compound, system, functional, remark, result
B segregated to the (21-31) twin boundary of hcp Ru, one solute per 0.93 nm² of boundary area, RPBE, only its sign in r2SCAN was checked against measurements, "Rice-Wang embrittlement energy per solute atom, signed negative for embrittlers and positive for cohesion enhancers, solute at its lowest-energy site on either fracture surface 0.55 eV"
bcc Mo(110) / 14.2 O atoms per nm² / bcc W(110) junction, "ordered bottom → top, strained ≤0.3%, close-packed directions in parallel", r2SCAN meta-GGA, an idealized interface, mean net Bader charge on interlayer O -1.18 e; shortest O–Mo interatomic distance 2.05 Å; shortest O–W interatomic distance 2.07 Å
the reaction 3 Mo(CO)6(g) + SiH3N(CH3)2(g) → Mo3Si(s) + CH3NCH2(g) + 18 CO(g) + 2 H2(g), -, optB88-vdW//rev-vdW-DF2, "this method missed its lab check, putting depositions too far uphill", ΔE_elec of reaction 15.47 eV; ΔG at 200 °C with each gas at 1 bar 2.85 eV; ΔG at 300 °C with each gas at 1 bar 0.47 eV; ΔG at 400 °C with each gas at 1 bar -1.87 eV
SiH3 adsorbed on Si-terminated tetragonal MoSi2(112) precovered with 19.4 Mo per nm², 1.24 nm² cell, optB88-vdW//rev-vdW-DF2, the same calculation in rev-vdW-DF2 missed its lab check on clean surfaces; the surface itself rearranges; an adsorbed state may be short-lived, energy of formation from SiH4(g) and H2(g) -2.21 eV; change in E_ads with respect to the pristine surface (positive = less strongly bound) -1.41 eV
elementary step MoCl5* + Si* → MoCl4* + SiCl* on Mo(110), -, rev-vdW-DF2, this method puts whole depositions too far uphill, "surface reaction energy ΔE, each adsorbate in its own cell -0.49 eV"
interstitial hydrogen near the SiO2/Si(110) heterointerface, "0.0 Å into the Si from interface 2, bonded to 1 O at charge +1, bonded to 1 Si at charge -1, Fermi level at the VBM of Si, against H2 molecules", HSE06 hybrid DFT, one site in one model; its depth differs with its charge; not checked against measurements, defect formation energy in charge state +1 0.33 eV
the gas-phase reaction Mo(NEt2)6 → MoH(NEt2)5 + EtN=CHMe, -, ωB97M-V//PBE0-D3(BJ), "not checked against measurements; a species has a lower, rearranged form", "ΔH_298K for the reaction 80.9 kJ/mol; ΔrG (298 K, 1 bar) 11 kJ/mol; ΔrG (500 K, 1 bar) -35 kJ/mol; ΔrG (700 K, 1 bar) -81 kJ/mol"
W(110) (clean surface), "Mo(CO)6 adsorbed on a full inhibitor layer of pyridine (bound by pyridine → C5H4N* + ½ H2; 4.7 per nm²), less one molecule per cell,, 1.48 nm² supercell", transition-state theory on rev-vdW-DF2//r²SCAN+rVV10, not checked against measurements; with estimated vibrations, Arrhenius activation energy for molecular desorption (250 °C) 0.61 eV; log10 k_des (k_des in s⁻¹) for desorption of the intact molecule at 150 °C 9.2; log10 k_des (k_des in s⁻¹) for desorption of the intact molecule at 250 °C 10.6; log10 k_des (k_des in s⁻¹) for desorption of the intact molecule at 350 °C 11.5
gaseous IrF6, name: iridium hexafluoride, r²SCAN-D4//ωB97X-D3(BJ), "the doublet is spin-contaminated, so the true gap may differ much", doublet–quartet electronic energy gap (ED − EQ) 0.46 eV
surface ring cyclo[CH2CH2CH2CH2CH2CH2CH2CH2] on Si-terminated IrSi(011) (in the setting with b < a < c), -, optB88-vdW//rev-vdW-DF2, the same calculation in rev-vdW-DF2 missed its lab check on binding energies, "harmonic-oscillator adsorption free energy at 10 Pa, 200 °C 0.44 eV; harmonic-oscillator adsorption free energy at 10 Pa, 300 °C 0.69 eV; harmonic-oscillator adsorption free energy at 10 Pa, 400 °C 0.93 eV"
H2O adsorbed on Al/Ni-terminated NiAl(110), -, optB88-vdW//rev-vdW-DF2, the same calculation in rev-vdW-DF2 missed its lab check, adsorption energy E_ads (negative = bound) -0.56 eV
low-density non-crystalline InGaZnO4 (mass density 5.53 g/cm³), "O atom (neighbours In at 2.10 Å (which has 5 O), In at 2.17 Å (5 O), In at 2.26 Å (6 O), In at 2.35 Å (6 O); 2.31 Å from the defect) at an O vacancy (charge +2; the missing O was bonded to 2 In and 2 Ga; nearest metals In at 2.3 Å, Ga at 2.5 Å, In at 2.6 Å, Ga at 3.0 Å and Ga at 3.3 Å)", LAK ΔSCF on r²SCAN geometries, "not checked against measurements; a learned potential made the glass; without the cell's charged background, about 0.2 eV higher per unit of positive charge", O 1s core-level binding energy shift relative to the O average in the defect-free film 0.34 eV